Computed values

We ran r2SCAN ΔSCF on r2SCAN+rVV10 geometries on a surface O atom (bonded to Si, and to In of the adsorbate; 0.4 Å below the adsorbate-free surface's top heavy atom) beside the adsorbed product of the step In-O-H* + HfCl4 → In-O-HfCl3* + HCl (earlier: InMe3 binds at O-H and loses Me as CH4, then H2O replaces the grafted group's Me with OH, releasing CH4 (twice)) on α-cristobalite SiO2(101) with 4.9 single silanols per nm² (coverage 0.61 per nm²) (remark: its lab check passed, but had no case like this; the product may have lower forms) and found that its core-level O 1s binding energy (from the vacuum level of the adsorbate-free surface, calibrated to one measured line) is 536.59 eV, its core-level O 1s binding-energy shift (relative to the substrate's own line) is -1.38 eV, its initial-state part of the O 1s shift (relative to the substrate's own line) is -0.83 eV and its final-state (screening) part of the O 1s shift (relative to the substrate's own line) is -0.55 eV.

When a surface O atom (bonded to 5 Al; 2.1 Å below the adsorbate-free surface's top heavy atom) beside reacted SiH2Cl2 (split into SiH2 (on O) and 2 × Cl (on Al)) on bare (0001) surface of α-Al₂O₃ (surface coverage 0.73 nm⁻²) is calculated with HSE06 ΔSCF on r2SCAN+rVV10 geometries (remark: its lab check passed, but had no case like this; other products may be lower), the core-level O 1s binding energy (from the vacuum level of the adsorbate-free surface, calibrated to one measured line) is 535.72 eV and the core-level O 1s binding-energy shift (relative to the substrate's own line) is 0.49 eV.

We ran HSE06 ΔSCF on r2SCAN+rVV10 geometries on a surface O atom (bonded to 3 Hf, and to Hf of the adsorbate; 1.2 Å below the adsorbate-free surface's top heavy atom) beside the adsorbed product of the step O-Hf(NEtMe)3* + O3 → O-Hf(NEtMe)2(NMeCHMe-OOOH)* (earlier: Hf(NEtMe)4 binds at O-H and loses NEtMe as HNEtMe) on monoclinic HfO₂(1̄11) hydroxylated to 2.3 bridged and 2.3 terminal OH groups/nm² (surface coverage 0.76 nm⁻²) (remark: its lab check passed, but had no case like this; the product may have lower forms) and found that its core-level O 1s binding energy (from the vacuum level of the adsorbate-free surface, calibrated to one measured line) is 535.23 eV and its core-level O 1s binding-energy shift (relative to the substrate's own line) is 0.04 eV.